DFT results

[r2SCAN on HSE06 geometries] 4H-SiC (space group P6_3mc, #186), iron interstitial defect (Fe_i), 4H polytype, charge 0, spin 1, about C3v symmetry, nucleus: C with 1 Fe at 1.83 Å and 4 Si at 1.84 to 2.05 Å, 1.83 Å from the atom with the most spin (remark: in a test radical the isotropic part was over 25% off the all-electron value): isotropic ¹³C hyperfine coupling constant = 8.67 MHz, ¹³C anisotropic hyperfine parameter b (A∥ = a + 2b) = -4.86 MHz
[DD-RSH-CAM] ceria (CeO2), nitrogen on the oxygen site (NO) (remark: this charge state isn't settled): shortest N–O separation, defect charge +2 = 1.34 Å, magnitude of the N displacement from its lattice site for defect charge +2 = 0.56 Å, shortest N–Ce separation, defect charge -1 = 2.30 Å, magnitude of the N displacement from its lattice site for defect charge -1 = 0.00 Å
[r2SCAN+rVV10] layered hexagonal (held flat) Al0.67Sc0.33N with Ge on 6.25% of the cation sites and compensating vacancies on 2.08% of the cation sites, stress-free, one quasi-random Al28Sc16Ge3N48 cell: mean atomic charge of Al from Bader analysis = 2.51 e, mean atomic charge of Sc from Bader analysis = 1.88 e, mean atomic charge of Ge from Bader analysis = 2.06 e, mean atomic charge of N from Bader analysis = -2.22 e
[harmonic transition-state theory on rev-vdW-DF2] SiI2* dissociation to SiI* + I* over the Ru/Si-terminated CsCl-type RuSi(110) slab (remark: this method missed its lab check on barriers): log10 of the forward rate constant in s⁻¹ at 200 °C = 11.2, log10 of the forward rate constant in s⁻¹ at 300 °C = 11.4, log10 of the forward rate constant in s⁻¹ at 400 °C = 11.4, log10 of the reverse rate constant in s⁻¹ at 300 °C, per site at unit coverages = 8.3, log10 of the reaction probability per incident gas molecule at 300 °C = 0.0
[r2SCAN+rVV10] Hf0.5Zr0.5O2 + 6.25 at.% Sc (cation basis), orthorhombic Pbca, antipolar, with 1.56% of O sites empty to balance the dopant charge, -3% biaxial strain relative to the polar phase's (111) plane, lowest-energy orientation for this phase, one Hf15Zr15Sc2O63 SQS cell: unit-cell volume per cation site = 32.20 Å³, half the trace of the in-plane stress tensor (tensile positive) = -12.7 GPa
[optB88-vdW on rev-vdW-DF2 geometries] adsorbate-free W(110) surface, ordered monolayer of the phosphonic acid C8H19O3P (R-PO(OH)2 → RPO3H* + ½ H2, R = octyl) (remark: not checked against measurements; a small difference, which magnifies errors): reaction energy per additional molecule as coverage goes from 3.54 to 4.04 nm⁻² (negative if favourable) = -3.7 eV, reaction energy per additional molecule as coverage goes from 4.04 to 4.72 nm⁻² (negative if favourable) = -4.7 eV
[RPBE//r2SCAN+rVV10] defective α-AlF3(01-12) surface with one AlF3 added as an ad-unit, ligand transfer F* + AlH(CH3)2 → H* + AlF(CH3)2, which hands H to the added Al atom (originally bonded to 5 F), 1.92 nm^2 surface supercell (remark: r2SCAN+rVV10 missed its lab check on barriers; a lower path may exist; no saddle was found; the barrier may be largely the molecule's release from another site): energy barrier from the adsorbed state = 1.16 eV
[PBE0-D3(BJ)//ωB97X-D3(BJ)] gas-phase dissociative ionization e⁻ + Rh(allyl)3 → Rh(allyl)2⁺ + allyl + 2 e⁻ (remark: not checked against measurements): thermochemical threshold E_th(0 K) = 8.26 eV
[LAK on r2SCAN geometries] amorphous InGaZnO4 of low density (5.24 g/cm³), O atom (bonded to 2 In and 1 Zn; 3.95 Å from the defect) at an O vacancy holding two H (charge +2; as one H on metal and a hydroxyl; the missing O was bonded to 2 Ga and 1 Zn; nearest metals Ga at 1.7 Å, Ga at 1.9 Å, In at 4.0 Å, Ga at 4.0 Å and Zn at 4.2 Å) (remark: such values missed their lab check; a learned potential made the glass): C_Q (e²qQ/h) of ¹⁷O = 4.84 MHz
[PBE0-D3(BJ)//ωB97X-D3(BJ)] the gas-phase dissociation Li(Me-amd) → Li + Me-amd, Me-amd: N,N'-dimethylacetamidinato (remark: not checked against measurements): bond dissociation energy at 0 K = 3.56 eV
[PBE0-D3(BJ)/SMD//B3LYP-D4] P-O cleavage in PO(OH)2-OPO(OH)2 (cluster model of PSG, etchant: HF, solvent: water), 3 additional explicit H₂O, etchant at 1 mol L⁻¹, associative reaction path (remark: this method missed its lab check; in ωB97M-V/SMD it lies below a neighboring minimum, so is no barrier from that side): G_rel of the 2nd TS (H transfer, 25 °C, reference: reactants at infinite separation) = 26.3 kJ mol⁻¹
[DFT (r2SCAN)] amorphous phase of In-Ga-Zn-O with 1:1:2 cation stoichiometry, O atom (bonded to 2 In, 1 Ga and 1 Zn; 2.94 Å from the defect) at interstitial H (charge -1; as H on metal; nearest metals Zn at 1.7 Å, In at 2.1 Å, Zn at 2.3 Å, Ga at 2.6 Å and In at 3.2 Å) (remark: such values missed their lab check; a learned potential made the glass; usually not the lowest form at this charge): C_Q (e²qQ/h) of ¹⁷O = 2.68 MHz, η_Q = 0.67